Task: estimate the GFN1-xTB (tight binding) result for SiGe<sub>4</sub>C<sub>3</sub> (I-42m) (+3% (100) biaxial strain).
Answer: volume 15.6 Å³ per atom

Task: estimate the DFT-PBEsol result for YCuF<sub>6</sub> (R-3m).
Answer: density 5.079 g/cm³, lattice constant a 6.750 Å and mean distance from the Y site to its 12 nearest neighbours 2.505 Å

Task: estimate the rVV10 result for C12H16Cl2AuN4O8 (P-1) (remark: doubtful: two programs disagree under rVV10).
Answer: calculated band gap 0.00 eV

Task: estimate the rev-vdW-DF2 result for C14H10N2 (P21/c) (at 2 GPa).
Answer: calculated band gap 2.41 eV

Q: What does PET-OMat-S (machine-learned potential) give for MgCoMn<sub>2</sub>B (P4/mmm)?
A: The shear modulus (Hill average) is 61.01 GPa, the Young's modulus (Hill average) is 153.5 GPa, the elastic constant C11 is 236.1 GPa, the elastic constant C12 is 10.18 GPa, the elastic constant C13 is 52.84 GPa and the elastic constant C33 is 254.9 GPa.

Task: estimate the MACE-MPA-0 (machine-learned potential) result for B<sub>4</sub>SbAs<sub>3</sub> (P-43m).
Answer: shear modulus (Hill average) 66.78 GPa, Young's modulus (Hill average) 176.0 GPa, elastic constant C11 223.7 GPa, elastic constant C12 129.5 GPa, elastic constant C44 84.41 GPa and Poisson's ratio (Hill average) 0.318

Q: What does DFT-PBEsol give for Na<sub>3</sub>BrI<sub>2</sub> (Imm2)?
A: The shear modulus (Hill average) is 1.39 GPa, the Young's modulus (Hill average) is 4.00 GPa, the Poisson's ratio (Hill average) is 0.445, the longitudinal speed of sound in a polycrystal is 2.266 km/s and the transverse speed of sound in a polycrystal is 0.712 km/s.

Q: What does HSE06+D3(BJ) give for C<sub>4</sub>H<sub>20</sub>Cl<sub>6</sub>Ir<sub>2</sub>O<sub>6</sub> (P-1) (+1.6% biaxial strain parallel to (001), zero out-of-plane strain)?
A: The calculated band gap is 3.74 eV.